3C-SiC [F-43m], Zn on Si's site, charge -2, no free-carrier scattering, 1e20 defects/cm³ by r2SCAN + T-matrix and Boltzmann transport (remark: this method missed its lab check on dopants that give free carriers; the defect's scattering is probably a little low; may not be converged in the phonon mesh) → LTC at 300 K with the defect modelled solely by changes in interatomic force constants 338 W/m-K
an isolated pair of neutral Sr and Ru atoms, lowest electronic state found, spin-unrestricted by scalar-relativistic MP2 (remark: unlike r2SCAN's) → N↑ − N↓ at 2 Å separation 0.00
fluorinated monoclinic HfO2(-111), with 18.3 F per nm², reaction Hf(NH2)2* + F* + NH3(g) → Hf(NH2)3* + HF(g) at a top Hf atom (originally bonded to already come out onto the surface, 6.3 Å from its site, and has 6 F), in a rebuilt form of the surface, 1.31 nm² cell by rev-vdW-DF2//r2SCAN+rVV10 (remark: not checked against measurements; the surface has many rebuilt forms, and lower ones may exist; the surface is metastable, as it has a lower form) → ΔE_rxn for the ligand-uptake step 0.65 eV
rearranged OH-terminated amorphous Al₂O₃ with 0.9 OH/nm² replaced by Cl, 1.11 nm² surface cell by r2SCAN+rVV10 (remark: one patch of a glass that a learned potential made) → mean Bader charge of added Cl bonded to 1 Al -0.83 e, mean Cl-Al bond distance for added Cl coordinated to 1 Al 2.170 Å
unsupported 8-cation-layer Hf₀.₅Zr₀.₅O₂ (110) slab cleaved from the monoclinic P21/c phase, alternating Hf/Zr layers, 2 substitution(s) of 2 F for one O per 38 Å² cell on each side by r2SCAN+rVV10 (remark: not checked against measurements) → mean bond length of F bound to 1 cation (at the face with the higher vacuum level) 1.89 Å, mean Bader charge of F bound to 1 cation (at the face with the higher vacuum level) -0.66 e, mean d(M–F_2c) on the higher-E_vac face 2.12 Å, Bader charge averaged over F atoms bound to 2 cations on the face of higher vacuum level -0.75 e, mean d(M–F_3c) on the higher-E_vac face 2.24 Å, Bader charge averaged over F atoms bound to 3 cations on the face of higher vacuum level -0.78 e
one Cr atom on free-standing graphene with a single C vacancy whose 3 rim atoms are replaced by N, where it lands, in a periodic sheet of 71 atoms by r2SCAN+rVV10 → work function Φ from the vacuum level on the atom's side 3.31 eV
the reaction CH3N(C)CH2* → CH3NC* + CH2* on Cu(111) by r2SCAN+rVV10//rev-vdW-DF2 (remark: the same calculation in rev-vdW-DF2 missed its lab check; a stray imaginary mode, so a lower structure may lie near) → forward activation barrier from the adsorbed reactant 0.90 eV
a-InGaO (In:Ga = 1:1), Ga atom (bonded to 4 O at 1.83 to 1.87 Å) (the higher in coupling of 2 such), quenched sample no. 3, free of defects by LAK on r2SCAN geometries (remark: such values missed their lab check; a learned potential made the glass) → ⁷¹Ga quadrupole coupling C_Q (eQV_zz/h) 9.8 MHz
the reaction SiHCl3* → SiHCl2* + Cl* on Si-terminated NiSi2(111) by rev-vdW-DF2 (remark: not checked against measurements) → ΔE_rxn (species adsorbed separately) -0.91 eV
CaHfO₃ perovskite, P21/m film in (001) orientation, strained -2% along both in-plane directions by DFT (PBEsol) (remark: not checked against measurements) → minimum Γ-point optical phonon wavenumber (20-atom cell, without LO/TO splitting) 80 cm-1, frequency of the hardest optical Γ mode in the 20-atom cell with no LO-TO correction 816 cm-1
gaseous MoCl3(NH2)⁺, cation of: amidotrichloromolybdenum by ωB97M-V//ωB97X-D3(BJ) → GS spin multiplicity 2
decomposition of surface-bound BH₃ to surface-bound BH₂ and hydrogen adatom on Rh(211) by rev-vdW-DF2 (remark: not checked against measurements) → ΔE_rxn (species adsorbed separately) -0.42 eV